compound, space group, case, functional, remark, result
clean MgO(100) surface, -, "ordered monolayer of the amine C6H7N (R-NH2 → RNH2*, R = phenyl), 3.79 molecules per nm², 2 per cell", BEEF-vdW on rev-vdW-DF2 geometries, this kind of calculation missed its lab check; such changes were mostly too negative, "change in work function after coating, taken as the vacuum-level step with band bending neglected -0.53 eV"
HF2⁻-induced rupture of the Ge–Ge bond in the model germanium cluster GeH(GeH3)(OH)-GeH3 in water with NH4⁺ present, -, "3 further explicit waters, etchant at 1 mol/L, its parts already together, direct path with no adduct", PBE0-D3(BJ)/SMD//B3LYP-D4, this method missed its lab check; the change with temperature is unreliable; a lower path may exist; ωB97M-V's barriers for Ge and SiGe are far above those from measured etch rates, log10 of the Eyring rate constant per bond (s⁻¹) at 80 °C and 1 M preassociated etchant -9.1
amorphous In-Ga-Zn oxide (In:Ga:Zn = 3:1:1), -, "In atom (neighbours O at 2.09, 2.11, 2.15 and 2.21 Å; nearest metal In at 3.15 Å; 2.01 Å from the defect) with the most spin in its sphere at an O vacancy with one H 3.0 Å away (charge 0; as H on metal; the missing O was bonded to 2 In, 1 Ga and 1 Zn; the metals nearest to the vacant site are In at 2.0 Å, In at 2.1 Å, In at 2.5 Å, Zn at 2.6 Å and Ga at 3.2 Å)", LAK on r2SCAN geometries, not checked against measurements; a learned potential made the glass; the isotropic part lacks core polarization; this form is never the stable one in HSE06, isotropic hyperfine interaction with the indium-115 nucleus 2417 MHz; principal value of A(¹¹⁵In) with the smallest magnitude 2341 MHz; intermediate-magnitude principal value of the ¹¹⁵In hyperfine tensor 2345 MHz; ¹¹⁵In hyperfine interaction along the principal axis of strongest coupling 2566 MHz
diamond cubic Si, Fd-3m, "As on Si's site next to interstitial Si, net spin 0 μB at charge +1 and 1 μB at charge 0", HSE06, it has rearranged away from the named sites, total mass-weighted distortion ΔQ (+1/0) 6.94 amu^½ Å; ΔR_max between charge states +1 and 0 0.65 Å
amorphous In-Ga-Zn-O (In:Ga:Zn = 2:1:3), -, "In atom (bonded to 5 O; 3.70 Å from the defect) at interstitial H (charge -1; as H on metal; nearest metals Zn at 1.7 Å, Zn at 1.8 Å, Zn at 1.9 Å, Ga at 3.5 Å and In at 3.5 Å)", r²SCAN, "not checked against measurements; a learned potential made the glass; usually not the lowest form at this charge; includes a lasting rearrangement of the glass; without the cell's charged background, about 0.2 eV higher per unit of positive charge; with the core hole its sign may differ", "initial-state ΔBE(In 1s) vs. the In mean in the defect-free film -0.12 eV; ΔEB(In 1s, initial state) with respect to the same site in the defect-free cell 0.12 eV"
amorphous In-Ga-Zn-O (In:Ga:Zn = 1:4:1), -, "O atom (bonded to 3 Ga; 2.72 Å from the defect) at interstitial H (charge -1; as H on metal; nearest metals Ga at 1.6 Å, Ga at 1.8 Å, Zn at 2.8 Å, Ga at 3.1 Å and In at 3.2 Å)", LAK on r2SCAN geometries, such values missed their lab check; a learned potential made the glass; usually not the lowest form at this charge, ¹⁷O quadrupole coupling C_Q (eQV_zz/h) 4.07 MHz
"ZrCp(NMe2)3 adsorbed on Ge(100)-(2×1), with one OH and one H on each dimer, and every OH on the same side of the row", -, "coverage 0.78 per nm², reacted: ZrC11H25N3O (with H2O from the surface, on Ge)", r2SCAN+rVV10, not checked against measurements; other products may be lower, reactive adsorption energy from the gas (negative if exothermic) -2.14 eV
adsorbate-free Cu(111), -, "surface Cu atom (bonded to 9 Cu, and to N of the adsorbate; 0.2 Å above the adsorbate-free surface's top heavy atom) beside intact adsorbed (3-dimethylaminopropyl)dimethylindium, coverage 1.14 per nm²", RPBE ΔSCF on r2SCAN+rVV10 geometries, "its lab check passed, but had no case like this; partly dissociated, with a bond stretched by over 18%; at best metastable, as a reacted form is lower", "Cu 2p3/2 binding energy (referenced to the Fermi level, calibrated to one measured line) 932.42 eV; Cu 2p3/2 BE shift from the substrate signal -0.39 eV"
amorphous gallium-zinc oxide (1:2 Ga:Zn), -, "Zn atom (bonded to 4 O; 3.08 Å from the defect) at interstitial H (charge +1; as a hydroxyl; nearest metals Ga at 2.2 Å, Ga at 2.4 Å, Zn at 2.5 Å, Zn at 2.7 Å and Zn at 2.9 Å)", r²SCAN, "not checked against measurements; a learned potential made the glass; without the cell's charged background, about 0.2 eV higher per unit of positive charge; with the core hole its sign may differ", "initial-state ΔBE(Zn 1s) vs. the Zn mean in the defect-free film 0.07 eV; ΔEB(Zn 1s, initial state) with respect to the same site in the defect-free cell 0.05 eV"
the reaction MoN(PF3)2* → MoN(PF3)* + PF3* on Mo/N-terminated β-Mo2N(001), -, -, optB88-vdW//rev-vdW-DF2, "the same calculation in rev-vdW-DF2 missed its lab check; the barrier may be too low, as DFT didn't follow the whole path; an earlier saddle may be higher", activation energy (Ea) relative to the adsorbed reactant state 0.82 eV
C (carbon), Fd-3m, "Si_C-B_C pair, charge 0, spin 1/2, about C3v symmetry, nucleus: B with 3 C at 1.54 Å and 1 Si at 1.83 Å, part of the defect and with the most spin", r2SCAN on HSE06 geometries, -, nuclear quadrupole coupling constant of ¹¹B 1.46 MHz; N↑ − N↓ in the atom's Voronoi cell 0.289 electrons
baddeleyite-type hafnium dioxide, -, "N_O-Ca_Hf pair, in its lowest form at each charge", DD-r2SCAN, not checked against measurements, (0/+1) donor level above the valence band 2.49 eV; pressure coefficient of the (+1/0) transition level relative to the valence band maximum -23 meV/GPa; pressure coefficient of the energy separation from the (+1/0) level up to the CBM 31 meV/GPa
an extra Ni atom in hydrogenated amorphous carbon (a-C:H) with 36% H, -, "charge 0, mean over cells", r²SCAN, the glass is a bond-switching model, "Bader charge of Ni in the initial-state minimum before the hop 0.48 e; total spin moment at the initial state (IS) of the hop 0.0 Bohr magnetons; Ni nearest-neighbor distance before migration 1.90 Å; E_strain(IS) of the amorphous host, migration 0.73 eV"
NbN, P-6m2, "Mn migration by the vacancy mechanism, on Nb's site, paired with a vacancy of Nb, rich limits set by the pure elements or spontaneous vacancies, ignoring other compounds", PBEsol on r2SCAN geometries, the same calculation in r2SCAN missed its lab check; diffusion in real samples may be far faster, activation energy for diffusion including vacancy formation in the niobium-rich limit 6.29 eV; activation energy for diffusion including vacancy formation in the nitrogen-rich limit 3.63 eV
glassy Y2Si2O7, -, one He atom, transition-state theory on PBE0-D3(BJ) on r2SCAN+rVV10 geometries, not checked against measurements; a learned potential made the glass; uncertain by an order of magnitude or more; a real film may be far more permeable, "median log10 gas permeability over 5 cells (mol·m⁻¹·s⁻¹·Pa⁻¹, dilute limit, 25 °C) -33.1; median log10 gas permeability over 5 cells (mol·m⁻¹·s⁻¹·Pa⁻¹, dilute limit, 200 °C) -25.9; median log10 gas permeability over 5 cells (mol·m⁻¹·s⁻¹·Pa⁻¹, dilute limit, 400 °C) -22.2; median log10 gas permeability over 5 cells (mol·m⁻¹·s⁻¹·Pa⁻¹, dilute limit, 900 °C) -18.5"
surface-hydroxylated α-Al2O3(0001) with bridge-bonded OH at an areal density of 15.3 nm⁻², -, "band of the bend of OH bonded to two Al (mixed with the Mo-F stretch of F bonded to Mo; the 4th highest in wavenumber of 4 such; one mode per cell) at the reacting site before the step O-H* + O-MoF5* → (O)2MoF4* + HF (earlier: MoF6 binds at O-H and loses F as HF), 1.4 nm² cell", r2SCAN+rVV10, "such values missed their lab check in r2SCAN+rVV10; less sure, as it couples to atoms that were held", harmonic frequency 717 1/cm
bixbyite lanthanum(III) oxide, -, "point defect In_La, on the 8a site with 6 O neighbours at a mean 2.45 Å", r2SCAN with HSE06 band edges + a polaron self-interaction correction, a charge may not be stable; such peaks were too low in GaN, "Eem (radiative e⁻ capture, initial charge +1) 3.01 eV"
CoSi2, Fm-3m, "cleavage through a sheet of F on Si sites in the (111) plane, fluorite-type structure, 2.05 F per nm² or 1 per 4 primitive cells of the plane, neutral cell, cut between atomic planes 1.53 Å apart, with Si outermost on both sides", r²SCAN, -, unrelaxed W_sep at large separation 2.896 J m⁻²
ZrSiO4, I41/amd, "vacancy of Zr next to interstitial H, charge -3, atom: Zr with 8 O at 1.98 to 2.44 Å, 3.5 Å from the defect", r2SCAN ΔSCF, "such values missed their lab check, which had only other elements", Zr 3d BE shift vs. pristine crystal -1.18 eV; initial-state contribution to the Zr 3d core-level shift relative to the perfect crystal -1.25 eV; screening contribution to the Zr 3d binding-energy shift with respect to the pristine crystal 0.07 eV
an extra Au atom in amorphous W64B20N16, -, "relaxed from the largest voids, mean over sites", PBEsol on r2SCAN geometries, not checked against measurements; a learned potential made the glass; the glass settled further at some sites, solution energy relative to bulk Au 1.09 eV
"Si dangling bond with C, C, N back bonds plus an extra F, near the interface of nitrided SiO2 and 4H-SiC(11-20)", -, 0.7 Å into the 4H-SiC from interface 2, r²SCAN, "one site in one model; the site was built around H, so may be tight; a lower structure may be missing; not checked against measurements", "ΔE_rxn of passivation by atom exchange with molecular F2 (< 0 if exothermic, mid-gap Fermi level in 4H-SiC) -5.80 eV; passivation energy using HF, liberating 1/2 H2, negative when exothermic, with EF at gap centre of 4H-SiC -2.98 eV"
a-SiO2 with 4.1 surface OH sites per nm², -, "band of the antisymmetric Mo-Cl stretch of Cl bonded to Mo (one mode per cell) at the reacting site before the step O-H* + (O)2MoCl3* → (O)3MoCl2* + HCl (earlier: MoCl5 binds at O-H and loses Cl as HCl, then the grafted group loses Cl as HCl to another O-H), 1.5 nm² cell", rev-vdW-DF2, "such values missed their lab check in r2SCAN+rVV10; one small patch, and a learned potential made the glass; less sure, as it couples to atoms that were held", harmonic frequency 348 1/cm
Ti-for-Al substitution at the Σ7 (321)[-111] STGB of CsCl-type NiAl, -, "substituting on the most compressed Al site, one solute atom per 0.92 nm²", r²SCAN, not checked against measurements, E_seg vs. substitutional solute in bulk NiAl (E_seg < 0: segregation favored) 0.35 eV
"initially bare GaN(10-10), after replacing 6.1 N per nm² by 3 F each", -, 0.99 nm² cell, HSE06//r2SCAN+rVV10, "a rebuilt layer, which a real surface needn't reach", "valence band maximum of the slab's upper half relative to vacuum -8.82 eV; lowest unoccupied state in the upper half of the slab, referenced to the vacuum level -5.34 eV"
"single P atom adsorbed on clean orthorhombic NiSi(010) (Pnma axes, b shortest)", -, -, r2SCAN+rVV10, "this method missed its lab check on barriers; probably depends on the cell's size; the thin slab distorts; the surface is metastable, as it has a lower form", "hopping barrier along the easiest diffusion direction 0.895 eV; ΔE_hop, second easiest direction 1.387 eV"
diffusion of the pair of substitutional Al and a vacancy on Si sites along the Σ5 (310)[001] symmetric tilt grain boundary in fluorite NiSi2, -, -, PBEsol, not checked against measurements, segregation energy referenced to the identical defect in bulk NiSi2 (negative values favor segregation) 0.33 eV
rhenium-doped 2H-WSe2 (P63/mmc) at a doping level of 5.0×10²⁰ atoms/cm³ (3.12% W-site substitution), -, "bulk layered crystal, periodic array of neutral dopants, at the undoped r2SCAN+rVV10 lattice, site symmetry mm2, no spin-orbit coupling", r2SCAN on r2SCAN+rVV10 geometries, "not checked against measurements; another form is close in energy, and other methods may prefer it", total magnetic moment per dopant 0.99 Bohr magnetons; spin magnetic moment at the Re site 0.44 Bohr magnetons; magnetic moment on the ligands of Re 0.07 Bohr magnetons
InP (indium(III) phosphide), -, "V_P-Si_In pair, charge +1, spin 1/2, about Cs symmetry, nucleus: Si with 3 P at 2.28 Å, part of the defect and with the most spin", DD-PBE0 on HSE06 geometries, -, N↑ − N↓ in the atom's Voronoi cell 0.488 electrons
a single In adatom on bare RuAl(110), -, unreacted with the surface, PBEsol, the same calculation in r2SCAN+rVV10 missed its lab check, adsorption energy relative to the isolated gas-phase atom (positive = exothermic) 3.56 eV
amorphous In-Ga-Zn-O (In:Ga:Zn = 4:2:3), -, "In atom (bonded to 5 O; to 6 O without the defect; 2.52 Å from the defect) at an O vacancy holding two H (charge 0; as two H on metals; the missing O was bonded to 1 In, 1 Ga and 2 Zn; nearest metals Ga at 1.6 Å, Zn at 1.9 Å, In at 2.5 Å, Zn at 2.7 Å and Zn at 3.4 Å)", r²SCAN, "such values missed their lab check, which had only other elements; a learned potential made the glass; the sign means little, as η is near 1", QCC C_Q for In-115 256 MHz; electric-field-gradient (EFG) asymmetry η 0.99
O vacancy near the interface of orthorhombic HfO2(100) on amorphous SiO2, -, "0.7 Å into the orthorhombic HfO2 from interface 1, at a site bonded to 2 Hf", r²SCAN, one site in one model; shallow levels aren't counted; a lower state of another sort isn't counted, q_stable at EF = E_VBM of orthorhombic HfO2 2 e; favoured charge state with the Fermi level at the conduction band edge of orthorhombic HfO2 0.00 e
amorphous indium-gallium oxide (1:5 In:Ga), -, "Ga atom (bonded to 5 O at 1.86 to 1.98 Å) (the lower in coupling of 2 such), defect-free, quenched sample 7", r2SCAN with semicore states, such values missed their lab check; a learned potential made the glass, C_Q(⁷¹Ga) -17.1 MHz